SnS2 [R-3m], Mn substituting for Sn (site 2 of 2), 1 in 12 by optB88-vdW+U -> net spin moment of the cell 3 μB, largest spin moment on one atom 3.755 μB
Co₅Pt₂Pd [I4/mmm], Ru_Co center (next to 6 Co, 2 Pd and 4 Pt), 1 in 20 by r2SCAN meta-GGA (remark: doubtful: the cells may differ in a second way, such as a distortion that only some of them made, so their differences needn't come from the stated change) -> net spin moment of the cell 44.17 μB
Cd4OF6 [P42/nmc], S substituting for F (site 1 of 2), 1 in 24 by DFT-LDA -> net spin moment of the cell 1 μB, largest spin moment on one atom 0.649 μB
Ga₂Al₅P₄As₃ [R3m], Si_P center (site 3 of 4), 1 in 16 by HSE06 hybrid DFT (remark: doubtful) -> net spin moment of the cell 0.000 μB, largest spin moment on one atom 0.000 μB
Sn₂S₃Te, Bi_Sn center (next to 4 S and 2 Te) in a sheet, 1 in 12 by N12 (remark: doubtful) -> net spin moment of the cell 0.467 μB, largest spin moment on one atom 0.050 μB
Ba₂P₇I [P2₁/m], neutral V_Ba center (next to 1 I and 10 P), 40-atom cell by r2SCAN meta-GGA (remark: doubtful: the moment doesn't fit the electron count, so bands are partly filled on this k-mesh) -> net spin moment of the cell 1 μB, largest spin moment on one atom 0.114 μB
bixbyite indium oxide [Ia-3], Cr_In center (site 1 of 2), 1 in 16 by r2SCAN+rVV10 -> net spin moment of the cell 3 μB, largest spin moment on one atom 2.632 μB
pyrite-type magnesium peroxide, Pt_Mg center, 6.25% Pt by r2SCAN meta-GGA (remark: doubtful: the cell's symmetry or starting geometry may have kept it from a lower structure) -> net spin moment of the cell 2 μB, largest spin moment on one atom 1.270 μB
MgCd₅STe₅ [P3m1], Bi_S center, 1 in 4 by PBEsol+D3(BJ) -> net spin moment of the cell 1 μB, largest spin moment on one atom 0.445 μB
Co₂Ga₂Sn [P-3m1], neutral V_Ga center, 30-atom cell by r2SCAN meta-GGA (remark: doubtful) -> net spin moment of the cell 4.89 μB, largest spin moment on one atom 0.936 μB
rubidium hexaiodopalladate [I4/m], neutral V_I center (5-fold site), 36-atom cell by r2SCAN meta-GGA -> net spin moment of the cell 1 μB, largest spin moment on one atom 0.362 μB
Ta₃Nb₂CrC₆ [P3m1], Ni_Cr center, 1 in 4 by r2SCAN+rVV10 (remark: doubtful) -> net spin moment of the cell 8.234 μB
MgCd₃Se₄ [P3m1], neutral V_Mg center, 32-atom cell by DFT-LDA -> net spin moment of the cell 0.000 μB, largest spin moment on one atom 0.000 μB
In₃GaAl₂P₆ [Pm], neutral V_P center (site 6 of 6), 24-atom cell by HSE06 hybrid DFT (remark: doubtful) -> net spin moment of the cell 0.500 μB, largest spin moment on one atom 0.048 μB
SiC₂N₄ [Pn-3m], Be_C center, 1 in 16 by DFT-LDA -> net spin moment of the cell 1.999 μB, largest spin moment on one atom 0.531 μB
GeSi₃ [P-4m2], Co_Si center (site 3 of 4), 1 in 24 by DFT-LDA -> net spin moment of the cell 0.997 μB, largest spin moment on one atom 0.630 μB
K₂P₃ [Fddd], neutral V_K center (10-fold site), 40-atom cell by TASK -> net spin moment of the cell 1 μB, largest spin moment on one atom 0.087 μB
Cs₄RbCuSb₂ [R-3m], neutral Cu_Sb center, 32-atom cell by optB88-vdW (remark: doubtful: the moment doesn't fit the electron count, so bands are partly filled on this k-mesh) -> net spin moment of the cell 1.701 μB, largest spin moment on one atom 0.062 μB
Ga2AlAs3 [R3], Ge substituting for Al (site 1 of 2), 1 in 8 by r2SCAN meta-GGA (remark: doubtful) -> net spin moment of the cell 0.250 μB, largest spin moment on one atom 0.033 μB
aureolin (K₃CoN₆O₁₂), neutral Hᵢ center, 44-atom cell by DFT (PBEsol) -> net spin moment of the cell 1 μB, largest spin moment on one atom 0.222 μB
V5O12 [P1], neutral V vacancy (site 4 of 5), 34-atom cell by r2SCAN+rVV10 (remark: doubtful: the cell, or its vacuum, may be too small for this result) -> net spin moment of the cell 3 μB, largest spin moment on one atom 1.860 μB
WMoS₃Se [Imm2], Bi_Mo center (site 1 of 2), 1 in 4 by BEEF-vdW (remark: doubtful) -> net spin moment of the cell 0.250 μB, largest spin moment on one atom 0.080 μB
Al₄P₂AsSb [I-4], Se_P center (site 1 of 2), 1 in 8 by DFT-LDA (remark: doubtful) -> net spin moment of the cell 0.001 μB, largest spin moment on one atom 0.000 μB
indium monotelluride-I, P_Te center, 1 in 16 by r2SCAN meta-GGA (remark: doubtful) -> net spin moment of the cell 0.261 μB, largest spin moment on one atom 0.049 μB
HFeO₂ [P1], neutral V_O center (site 3 of 4), 32-atom cell by r2SCAN+rVV10 -> net spin moment of the cell 0.000 μB, largest spin moment on one atom 3.951 μB
BaGdAuSe₃ [Cmcm], neutral V_Au center, 36-atom cell by r2SCAN meta-GGA (remark: doubtful) -> net spin moment of the cell 41.48 μB, largest spin moment on one atom 7.014 μB
SrCuBi [P6₃/mmc], Co_Cu center, 1 in 8 by DFT (PBEsol) (remark: doubtful: the cell isn't fully relaxed) -> net spin moment of the cell 1.432 μB, largest spin moment on one atom 1.302 μB
Cs₂AsTe₃ [P2₁/c], neutral V_As center, 24-atom cell by r2SCAN meta-GGA -> net spin moment of the cell 1 μB, largest spin moment on one atom 0.185 μB
lutetium fluoride [Pm-3m], Hf_Lu center, 1 in 8 by r2SCAN+D3(BJ)-ATM (remark: doubtful: the moment doesn't fit the electron count, so bands are partly filled on this k-mesh) -> net spin moment of the cell 0.859 μB, largest spin moment on one atom 0.338 μB
InAlPSb [Cm], neutral P vacancy (site 2 of 4), 32-atom cell by r2SCAN meta-GGA (remark: doubtful: the moment doesn't fit the electron count, so bands are partly filled on this k-mesh) -> net spin moment of the cell 0.889 μB, largest spin moment on one atom 0.134 μB
CaCuF₅ [C2/c], Sc_Ca center, 1 in 4 by WC (remark: not the ground state; doubtful: the moment doesn't fit the electron count, so bands are partly filled on this k-mesh) -> net spin moment of the cell 5.998 μB, largest spin moment on one atom 0.924 μB
IrCo₅ [P-62m], Zn_Co center (next to 9 Co and 3 Ir), 1 in 30 by r2SCAN+rVV10 (remark: doubtful) -> net spin moment of the cell 56.15 μB